[r2SCAN meta-GGA] CrB-type ScSi (Cmcm): minimum over directions of the phonon-limited resistivity ρ at 300 K (r2SCAN, with SOC correction if any) = 8.71 micro-ohm cm
[r2SCAN meta-GGA] La3ZnO (Imma): minimum over directions of the phonon-limited resistivity ρ at 300 K (r2SCAN, with SOC correction if any) = 91.70 micro-ohm cm
[r2SCAN meta-GGA] Cd3Si5Sr4 (P6_3/mmc), spin-orbit: if heavy: minimum over directions of the phonon-limited resistivity ρ at 300 K (r2SCAN, with SOC correction if any) = 129.51 micro-ohm cm, r2SCAN electrical resistivity anisotropy ratio (max/min, including any SOC correction) = 2.43, Ziman resistivity ρe-ph at T = 77 K (r²SCAN plus SOC correction, if any) = 30.47 micro-ohm cm, temperature coefficient of resistivity (TCR) due to electron-phonon scattering at 300 K = 0.355 % per K, Drude momentum relaxation time of electrons at 300 K in r2SCAN, with any spin-orbit coupling correction included = 7.2 fs, r²SCAN intraband plasma frequency with spin-orbit coupling correction, if any = 2.05 eV
[r2SCAN meta-GGA] CaNiIn2 (Cmcm): minimum over directions of the phonon-limited resistivity ρ at 300 K (r2SCAN, with SOC correction if any) = 10.43 micro-ohm cm
[r2SCAN meta-GGA] Al3Ca2Ge (R-3m): minimum over directions of the phonon-limited resistivity ρ at 300 K (r2SCAN, with SOC correction if any) = 18.07 micro-ohm cm
[r2SCAN meta-GGA] ZrNb3C4 (R-3m): minimum over directions of the phonon-limited resistivity ρ at 300 K (r2SCAN, with SOC correction if any) = 34.57 micro-ohm cm
[r2SCAN meta-GGA] Ga2O2Sc5 (Imma): minimum over directions of the phonon-limited resistivity ρ at 300 K (r2SCAN, with SOC correction if any) = 75.18 micro-ohm cm
[r2SCAN meta-GGA] Heusler InNi2Ti: minimum over directions of the phonon-limited resistivity ρ at 300 K (r2SCAN, with SOC correction if any) = 55.53 micro-ohm cm, weight resistivity due to phonon scattering (T = 300 K) = 462.7 μΩ cm g/cm³
[r2SCAN meta-GGA] NZr2 (P-31m), spin-orbit: if heavy: minimum over directions of the phonon-limited resistivity ρ at 300 K (r2SCAN, with SOC correction if any) = 92.22 micro-ohm cm, r2SCAN electrical resistivity anisotropy ratio (max/min, including any SOC correction) = 1.54, electron-phonon resistivity at 77 K in the Ziman approximation = 14.83 micro-ohm cm, phonon-limited TCR at 300 K (r2SCAN, including any SOC correction) = 0.394 % per K, Drude momentum relaxation time of electrons at 300 K in r2SCAN, with any spin-orbit coupling correction included = 6.3 fs, r²SCAN intraband plasma frequency with spin-orbit coupling correction, if any = 2.54 eV
[r2SCAN meta-GGA] InOSc2 (Cmcm): minimum over directions of the phonon-limited resistivity ρ at 300 K (r2SCAN, with SOC correction if any) = 28.24 micro-ohm cm
[r2SCAN meta-GGA] NaNi4P2 (P4_2/mnm): minimum over directions of the phonon-limited resistivity ρ at 300 K (r2SCAN, with SOC correction if any) = 17.09 micro-ohm cm
[r2SCAN meta-GGA] BeCNb3 (Cmcm): minimum over directions of the phonon-limited resistivity ρ at 300 K (r2SCAN, with SOC correction if any) = 15.63 micro-ohm cm
[r2SCAN meta-GGA] BMoNb (Cmcm): minimum over directions of the phonon-limited resistivity ρ at 300 K (r2SCAN, with SOC correction if any) = 14.59 micro-ohm cm
[r2SCAN meta-GGA] Al2C2NbTi3 (P3m1): minimum over directions of the phonon-limited resistivity ρ at 300 K (r2SCAN, with SOC correction if any) = 15.53 micro-ohm cm
[r2SCAN meta-GGA] CoGeLaN (P4/nmm): minimum over directions of the phonon-limited resistivity ρ at 300 K (r2SCAN, with SOC correction if any) = 45.67 micro-ohm cm
[r2SCAN meta-GGA] Li7Mg2 (P-31m): minimum over directions of the phonon-limited resistivity ρ at 300 K (r2SCAN, with SOC correction if any) = 11.47 micro-ohm cm
[r2SCAN meta-GGA] CN4Sc5 (I4/m): minimum over directions of the phonon-limited resistivity ρ at 300 K (r2SCAN, with SOC correction if any) = 10.01 micro-ohm cm
[r2SCAN meta-GGA] InSSc2 (R-3m): minimum over directions of the phonon-limited resistivity ρ at 300 K (r2SCAN, with SOC correction if any) = 25.13 micro-ohm cm
[r2SCAN meta-GGA] Ag10Al2Ca (Fmmm): minimum over directions of the phonon-limited resistivity ρ at 300 K (r2SCAN, with SOC correction if any) = 10.11 micro-ohm cm
[r2SCAN meta-GGA] NSc2 (Fd-3m), spin-orbit: if heavy: minimum over directions of the phonon-limited resistivity ρ at 300 K (r2SCAN, with SOC correction if any) = 41.59 micro-ohm cm, r2SCAN electrical resistivity anisotropy ratio (max/min, including any SOC correction) = 1.00, Ziman resistivity ρe-ph at T = 77 K (r²SCAN plus SOC correction, if any) = 2.69 micro-ohm cm, phonon-limited TCR at 300 K (r2SCAN, including any SOC correction) = 0.436 % per K, Drude momentum relaxation time of electrons at 300 K in r2SCAN, with any spin-orbit coupling correction included = 12.9 fs, r²SCAN intraband plasma frequency with spin-orbit coupling correction, if any = 3.02 eV
[r2SCAN meta-GGA] Al2Co2Si (P-3m1): minimum over directions of the phonon-limited resistivity ρ at 300 K (r2SCAN, with SOC correction if any) = 10.44 micro-ohm cm
[r2SCAN meta-GGA] NSSc2 (R-3m), spin-orbit: if heavy: minimum over directions of the phonon-limited resistivity ρ at 300 K (r2SCAN, with SOC correction if any) = 21.53 micro-ohm cm, r2SCAN electrical resistivity anisotropy ratio (max/min, including any SOC correction) = 1.81, Ziman resistivity ρe-ph at T = 77 K (r²SCAN plus SOC correction, if any) = 1.43 micro-ohm cm, temperature coefficient of resistivity (TCR) due to electron-phonon scattering at 300 K = 0.443 % per K, Drude momentum relaxation time of electrons at 300 K in r2SCAN, with any spin-orbit coupling correction included = 10.3 fs, r²SCAN intraband plasma frequency with spin-orbit coupling correction, if any = 4.33 eV
[r2SCAN meta-GGA] BaIn2Ni (Cmcm): minimum over directions of the phonon-limited resistivity ρ at 300 K (r2SCAN, with SOC correction if any) = 25.42 micro-ohm cm
[r2SCAN meta-GGA] CrSi2-type Ge2Nb: minimum over directions of the phonon-limited resistivity ρ at 300 K (r2SCAN, with SOC correction if any) = 46.87 micro-ohm cm